Within transition-state theory on optB88-vdW//r²SCAN+rVV10 (no better than guessing on published processes), the initial uptake of bis(ethylcyclopentadienyl)ruthenium after the inhibitor aniline (100 Pa; a full layer wherever it stays) on model native CuO_x surface (Cu$_{2}$O(100), 5.6 bridge-bonded OH per nm²) relative to a model SiOCH surface (methylated amorphous SiO$_{2}$, 2.8 Si-CH$_{3}$ and 1.4 OH per nm²) (precursor pressure at the surface 10 Pa) (remark: r2SCAN+rVV10 missed its lab check on sticking probabilities; first steps on ideal surfaces, not a film's selectivity; one patch of a glass that a learned potential made; the limits are for a further step that takes 1 s or no time; the slab may have a lower form; this approach missed its lab check on selectivity; uptake on SiOCH is rough; uptake on oxidised Cu is rough) is found to have a lower limit of log10 of the uptake rate on oxidised Cu over that on SiOCH (150 °C) of -21.9 and a upper limit of log10 of the uptake rate on oxidised Cu over that on SiOCH (150 °C) of -18.2.